First-principles data

| crystal | system | theory | remark | result |
|---|---|---|---|---|
| Sn on Ti's site in amorphous Ti42Si8N50 | mean over sites | r²SCAN | not checked against measurements; a learned potential made the glass; some hops differ from the host atom's; sites were chosen for an easy hop of the host's atom | vacancy binding energy, Eb, with a neighbouring Ti vacancy (positive if attractive) 0.55 eV |
| Ti-site B in amorphous Ti42C17N41 | averaged over sites | PBEsol on r2SCAN geometries | not checked against measurements; a learned potential made the glass; some hops differ from the host atom's; sites were chosen for an easy hop of the host's atom | vacancy binding energy, Eb, with a neighbouring Ti vacancy (positive if attractive) 0.36 eV; activation energy offset from titanium self-diffusion by vacancy hopping (migration energy difference minus vacancy binding energy) 0.57 eV |
| Ti-site Al in amorphous Ti47N33O20 | averaged over sites | RPBE on r2SCAN geometries | not checked against measurements; a learned potential made the glass; some hops differ from the host atom's; sites were chosen for an easy hop of the host's atom | vacancy binding energy, Eb, with a neighbouring Ti vacancy (positive if attractive) 0.27 eV; activation energy offset from titanium self-diffusion by vacancy hopping (migration energy difference minus vacancy binding energy) -0.80 eV |
| Ti-site Ta in amorphous Ti42C17N41 | averaged over sites | PBEsol on r2SCAN geometries | not checked against measurements; a learned potential made the glass; sites were chosen for an easy hop of the host's atom | vacancy binding energy, Eb, with a neighbouring Ti vacancy (positive if attractive) 0.12 eV; ΔE‡ for the hop into a neighboring Ti vacancy 1.92 eV; activation energy offset from titanium self-diffusion by vacancy hopping (migration energy difference minus vacancy binding energy) 0.42 eV |
| Ti-site Bi in amorphous Ti42C17N41 | averaged over sites | PBEsol on r2SCAN geometries | not checked against measurements; a learned potential made the glass; some hops differ from the host atom's; sites were chosen for an easy hop of the host's atom | vacancy binding energy, Eb, with a neighbouring Ti vacancy (positive if attractive) 1.11 eV; activation energy offset from titanium self-diffusion by vacancy hopping (migration energy difference minus vacancy binding energy) -1.88 eV |
| W on Ti's site in amorphous Ti42Si8N50 | mean over sites | RPBE on r2SCAN geometries | not checked against measurements; a learned potential made the glass; sites were chosen for an easy hop of the host's atom | vacancy binding energy, Eb, with a neighbouring Ti vacancy (positive if attractive) 0.07 eV; ΔE‡ for the hop into a neighboring Ti vacancy 1.52 eV |
| Ti-site Ru in amorphous Ru50Ti50 | averaged over sites | RPBE on r2SCAN geometries | not checked against measurements; a learned potential made the glass; only 1 site gave a value; sites were chosen for an easy hop of the host's atom | vacancy binding energy, Eb, with a neighbouring Ti vacancy (positive if attractive) 0.04 eV; ΔE‡ for the hop into a neighboring Ti vacancy 1.22 eV |
| Ti-site Rh in amorphous Ti42Si8N50 | averaged over sites | RPBE on r2SCAN geometries | not checked against measurements; a learned potential made the glass; some hops don't start from their lowest state; some hops differ from the host atom's; sites were chosen for an easy hop of the host's atom | vacancy binding energy, Eb, with a neighbouring Ti vacancy (positive if attractive) -0.11 eV |
| Ti-site Y in amorphous Ti42C17N41 | averaged over sites | PBEsol on r2SCAN geometries | not checked against measurements; a learned potential made the glass; some hops differ from the host atom's; sites were chosen for an easy hop of the host's atom | vacancy binding energy, Eb, with a neighbouring Ti vacancy (positive if attractive) 0.86 eV |
| Ti-site Rh in amorphous Ti38B25N37 | averaged over sites | RPBE on r2SCAN geometries | not checked against measurements; a learned potential made the glass; some hops differ from the host atom's; sites were chosen for an easy hop of the host's atom | vacancy binding energy, Eb, with a neighbouring Ti vacancy (positive if attractive) -0.32 eV; activation energy offset from titanium self-diffusion by vacancy hopping (migration energy difference minus vacancy binding energy) 0.54 eV |
| Ti-site B in amorphous TiN | averaged over sites | RPBE on r2SCAN geometries | not checked against measurements; a learned potential made the glass; some hops differ from the host atom's; sites were chosen for an easy hop of the host's atom | vacancy binding energy, Eb, with a neighbouring Ti vacancy (positive if attractive) 0.53 eV; activation energy offset from titanium self-diffusion by vacancy hopping (migration energy difference minus vacancy binding energy) -0.25 eV |
| Ti-site In in amorphous Ti42C17N41 | averaged over sites | r²SCAN | not checked against measurements; a learned potential made the glass; some hops differ from the host atom's; sites were chosen for an easy hop of the host's atom | vacancy binding energy, Eb, with a neighbouring Ti vacancy (positive if attractive) 0.75 eV |